{"formula": "AlN", "case": "Y(Al)–Si(Al) complex, charge 0, spin 1/2, about C1 symmetry, nucleus: N with 1 Si at 1.81 Å and 3 Al at 1.90 to 1.96 Å, 1.81 Å from the atom with the most spin", "xc": "r2SCAN on HSE06 geometries", "remark": "in a test radical the isotropic part was over 25% off the all-electron value", "a_iso(¹⁴N) [MHz]": 50.0, "¹⁴N dipolar HFCC A_dip (A∥ = A_iso + 2A_dip) [MHz]": 2.86}
{"formula": "theta-Al2O3", "case": "H(i)–Hf(Al) complex, charge +1, spin 1/2, on the Al site with 6 O at a mean 1.93 Å, about Cs symmetry, nucleus: Al with 6 O at 1.88 to 2.00 Å, 4.75 Å from the atom with the most spin", "xc": "r2SCAN on HSE06 geometries", "remark": "this charge is never the stable one; the isotropic part lacks core polarization", "²⁷Al isotropic hyperfine coupling constant [MHz]": 22.7, "b(²⁷Al) = (A∥ − A_iso)/2 [MHz]": 1.26}
{"formula": "alpha-cristobalite SiO2 (101) surface carrying 4.9 × 10¹⁴ single silanols/cm²", "case": "band of the antisymmetric Si-O stretch of O bonded to La and two Si (one mode per cell) at the reacting site after the step La-O-H* + Hf(NMe2)4 → La-O-Hf(NMe2)3* + HNMe2 (earlier: LaCp3 binds at O-H and loses Cp as CpH, then H2O replaces the grafted group's Cp with OH, releasing CpH (twice)), 1.6 nm² cell", "xc": "rev-vdW-DF2", "remark": "such values missed their lab check in r2SCAN+rVV10; other bonds also changed, which the equation doesn't show; the product may have lower forms", "harmonic vibrational frequency [cm⁻¹]": 1030}
{"formula": "clean GaAs(111)B-2×2", "case": "reaction H2S(g) → SH* + H* (dissociative adsorption) at two atoms of one trimer (bare As and bare As), 1.66 nm² cell", "xc": "RPBE//r2SCAN+rVV10", "remark": "r2SCAN+rVV10 missed its lab check on barriers", "energy barrier measured from the adsorbed state [eV]": 1.61, "saddle-point energy relative to the separated reactants [eV]": 1.64, "overall activation energy, largest rise from any state to a later one [eV]": 1.64}
{"formula": "non-crystalline In-Ga oxide of metal composition In:Ga = 1:1", "case": "Ga atom (bonded to 5 O; 2.50 Å from the defect) at interstitial H (charge +1; as a hydroxyl; nearest metals In at 2.4 Å, Ga at 2.4 Å, Ga at 2.5 Å, In at 2.6 Å and In at 3.8 Å)", "xc": "HSE06 on r2SCAN geometries", "remark": "such values missed their lab check; a learned potential made the glass", "⁷¹Ga quadrupolar coupling constant C_Q [MHz]": 12.0}
{"formula": "MgO", "case": "Va(Mg)–N(O) complex, charge -1, spin 1, about C2v symmetry, nucleus: O with 6 Mg at 2.08 to 2.14 Å, 2.93 Å from the atom with the most spin, mean of 2 alike", "xc": "HSE06", "PAW-sphere p spin population of the atom [electrons]": 0.040}
{"formula": "β-phase Si3N4(0001) at coverages of 6.0 NH2 nm⁻² and 6.0 NH nm⁻²", "case": "reaction Ta-N-H* + Ti(NMe2)4 → Ta-N-Ti(NMe2)3* + HNMe2 (next cycle's ligand exchange; following N-H* + TaCl5 → N-TaCl4* + HCl and then N-TaCl4* + NH3 → N-TaCl3(NH2)* + HCl and then N-TaCl3(NH2)* + NH3 → N-TaCl2(NH2)2* + HCl and then N-TaCl2(NH2)2* + NH3 → N-TaCl(NH2)3* + HCl and then N-TaCl(NH2)3* + NH3 → N-Ta(NH2)4* + HCl; the grafted Ta is bonded to one NH of the surface), 1.50 nm² cell", "xc": "rev-vdW-DF2//r2SCAN+rVV10", "remark": "not checked against measurements; other bonds change too", "E_rxn (non-interacting reactants to non-interacting products) [eV]": -0.21, "reaction energy ΔEr before product desorption, referenced to the separated reactants [eV]": -0.81, "energy cost of releasing the product molecule from the surface into the gas phase [eV]": 0.60}
{"formula": "a single Pd adatom at a B step (with a triangular microfacet) of Cu(111)", "xc": "r2SCAN+rVV10", "minimum Cu distance at the step's foot [angstrom]": 2.49, "QTAIM charge at the foot of the step [e]": -0.28, "Hirshfeld spin moment, absolute value, at the step's foot [μB]": 0.00}